Calculated properties

Within HSE06, O_i in m-hafnium oxide (total magnetic moment 1 μB for q = -1 and 0 μB for q = -2) (remark: one charge is never the lowest (negative U); such energies were too low in their lab check) is found to have a vertical luminescence energy for conduction-band electron capture, initial defect charge -1 of 1.69 eV and a Franck-Condon photoionization energy for electron release from charge -2 of 5.16 eV. Within HISS, Ru_Ga in wurtzite gallium nitride (total magnetic moment 0 μB for q = +1 and 1 μB for q = 0) (remark: such values missed their lab check) is found to have a vertical luminescence energy for conduction-band electron capture, initial defect charge +1 of 0.72 eV, a Franck-Condon photoionization energy for electron release from charge 0 of 2.21 eV, a vertical PL energy, valence band hole captured by the defect at q = 0 of 1.84 eV and a vertical photoionization energy for hole emission from charge state +1 of 3.34 eV. Within HISS, Pd on Si's site in 4H-SiC (P63mc) (on the hexagonal site of Si, net spin 1 μB at charge +1 and 2 μB at charge 0) (remark: such values missed their lab check) is found to have a vertical luminescence energy for conduction-band electron capture, initial defect charge +1 of 2.25 eV, a Franck-Condon photoionization energy for electron release from charge 0 of 2.89 eV, a vertical PL energy, valence band hole captured by the defect at q = 0 of 0.79 eV and a vertical photoionization energy for hole emission from charge state +1 of 1.43 eV. A nearest-neighbor Mg_Si–Sn_Si pair in α-quartz silica (P3_221, no. 154) (net spin moment: 2 μB for charge +2, 1 μB for charge +1, metastable defect configuration for charge +1) was studied in HISS (remark: it has rearranged away from the named sites; the same atoms are lower as another defect; such values missed their lab check), where its vertical luminescence energy for conduction-band electron capture, initial defect charge +2 equals 6.24 eV and its vertical photoionization energy for hole emission from charge state +2 equals 2.73 eV. Within HSE06, Zn on Si's site next to interstitial Ni in diamond cubic Si (Fd-3m) (net spin 2 μB at charge 0 and 1 μB at charge -1) (remark: the spin is unsure; such energies were too low in their lab check) is found to have a vertical luminescence energy for conduction-band electron capture, initial defect charge 0 of 0.41 eV, a Franck-Condon photoionization energy for electron release from charge -1 of 0.61 eV, a vertical PL energy, valence band hole captured by the defect at q = -1 of 0.53 eV and a vertical photoionization energy for hole emission from charge state 0 of 0.73 eV. Within HISS, Cd_Si in beta-silicon nitride (total magnetic moment 1 μB for q = +1 and 2 μB for q = 0) (remark: the spin is unsure; a lower electronic state was found; such values missed their lab check) is found to have a vertical luminescence energy for conduction-band electron capture, initial defect charge +1 of 1.71 eV and a vertical photoionization energy for hole emission from charge state +1 of 4.92 eV.